Simulation summary

| Compound | Space group | Theory | Mass-specific isochoric heat capacity at 298 K [J/(g K)] |
|---|---|---|---|
| La<sub>2</sub>GeO<sub>4</sub>(CO<sub>3</sub>) | P-1 | r2SCAN meta-GGA | 0.412 |
| CaB2O2(OH)4 | C2/c | r2SCAN meta-GGA | 0.979 |
| AgMoO3F | P21/m | r2SCAN meta-GGA | 0.439 |
| ZnCrRhO<sub>4</sub> | Imma | r2SCAN+U | 0.448 |
| CuAuAl<sub>2</sub>Te<sub>4</sub> | I-4 | r2SCAN+rVV10 | 0.228 |
| EuAl<sub>2</sub>Cl<sub>8</sub> | P2/c | r2SCAN+rVV10 | 0.503 |
| BaNi(SeO<sub>4</sub>)<sub>2</sub> | R-3 | r2SCAN+U | 0.460 |
| Na<sub>6</sub>MnCl<sub>8</sub> | Fm-3m | r2SCAN+U | 0.748 |
| Mg2AlTaN4 | Pmn21 | r2SCAN meta-GGA | 0.436 |
| Ba<sub>6</sub>IrP<sub>2</sub>Br<sub>3</sub> | C2/m | r2SCAN+rVV10 | 0.222 |
| Nd<sub>2</sub>CoPtO<sub>6</sub> | P2<sub>1</sub>/c | r2SCAN+U | 0.313 |
| Zr<sub>3</sub>Pd<sub>4</sub>Bi<sub>2</sub>Sb<sub>2</sub> | I-42m | r2SCAN meta-GGA | 0.193 |
| CaCu(AsO<sub>4</sub>)(OH) | P2<sub>1</sub>2<sub>1</sub>2<sub>1</sub> | r2SCAN meta-GGA | 0.597 |
| Mg<sub>2</sub>NiO<sub>4</sub> | Imma | r2SCAN+U | 0.711 |
| RbLa2NbO6 | C2/m | r2SCAN meta-GGA | 0.370 |
| U2FeS5 | C2/c | r2SCAN meta-GGA | 0.267 |
| Mg<sub>3</sub>MnTe<sub>4</sub> | Pmn2<sub>1</sub> | r2SCAN+rVV10 | 0.295 |
| Ho<sub>2</sub>HfS<sub>5</sub> | Pnma | r2SCAN meta-GGA | 0.273 |
| BaAg2SnSe2S2 | C2 | r2SCAN+rVV10 | 0.274 |
| Ba<sub>2</sub>Ca<sub>2</sub>BiSbO | I4mm | r2SCAN+rVV10 | 0.238 |
| Y2Cu2O2SeS | P4mm | r2SCAN meta-GGA | 0.393 |
| wurtzite InP | P63mc | r2SCAN+rVV10 | 0.309 |
| Ba<sub>3</sub>GaS<sub>4</sub>Br | Pnma | r2SCAN+rVV10 | 0.306 |
| BaSr<sub>3</sub>Te<sub>4</sub> | Pm-3m | r2SCAN+rVV10 | 0.215 |
| delafossite CuRhO<sub>2</sub> | - | r2SCAN meta-GGA | 0.374 |
| monoclinic Cs<sub>2</sub>CdI<sub>4</sub> | P2<sub>1</sub>/m | r2SCAN+rVV10 | 0.195 |
| FeGe(BO<sub>3</sub>)<sub>2</sub> | P-1 | r2SCAN+U | 0.612 |
| TlPd3O4 | Fm-3m | r2SCAN meta-GGA | 0.263 |
| 3R-ZrCl2 | R3m | r2SCAN+rVV10 | 0.418 |
| orthopyroxene ZnSiO<sub>3</sub> | - | r2SCAN meta-GGA | 0.594 |
| Ba<sub>2</sub>GeSi<sub>3</sub>O<sub>10</sub> | P2<sub>1</sub> | r2SCAN meta-GGA | 0.461 |
| sulvanite Cu<sub>3</sub>NbSe<sub>4</sub> | - | r2SCAN meta-GGA | 0.314 |